Simulation summary

Compound  Symmetry  Case  Method  Remark  Result
Al4CdAs4Se  #160  -  PET-OMat-S (machine-learned potential)  -  Voigt–Reuss–Hill shear modulus 33.71 GPa; Hill-averaged Young's modulus 85.55 GPa; c11 112.0 GPa; c12 38.09 GPa; c13 32.25 GPa; c33 126.8 GPa
SrAl  R-3m  -  DFT-r2SCAN  doubtful  phonon-limited basal-plane resistivity at 300 K 23.04 μΩ·cm; phonon resistivity ρph parallel to c at T = 300 K 67.58 μΩ·cm; electron-phonon mass enhancement parameter λ 0.108; mean free path le of conduction electrons at 300 K 18.12 nm
In2Te5 (diindium pentatelluride)  #87  -4.5% biaxial strain in the (001) plane, other dimensions held  DFT-HSE06  -  calculated smallest valence-to-conduction band gap at the same k-point 1.396 eV; strain energy 17.77 meV per atom; mean biaxial stress (tension positive) -2.172 GPa
Al3Rh2Mn  #123  -1.5% biaxial strain in the (001) plane  DFT (LDA)  -  electronic DOS in a window of about ±0.2 eV centered on the Fermi energy 0.502 states/eV per atom; spin polarization around the Fermi energy -64.69 %; largest local magnetic moment (spin contribution) 1.473 μB; strain energy 6.579 meV per atom; mean biaxial stress (tension positive) -5.425 GPa
Pt3GeSi2  #8  -  DFT-r2SCAN  -  crystallographic density Dx 12.16 g/cm³; average nearest-neighbor distance ⟨dNN⟩ 2.462 Å; a-axis length 6.871 Å; lattice parameter b 3.969 Å; lattice parameter c 7.512 Å; lattice angle β of the conventional cell 107.8 °
InZnAu4Ca  #119  -  DFT-PBEsol  -  average volume per atom 19.0 A^3/atom
Na2Be2SbAs  P-6m2  1 + 1 superlattice  DFT (LDA)  -  formation enthalpy -0.25 eV atom⁻¹
15R-silicon carbide  #160  +1.6% biaxial strain in the (11-20) plane  MACE-MPA-0 (machine-learned potential)  -  softest optical mode frequency at q = 0 (negative if unstable) 154.7 cm^-1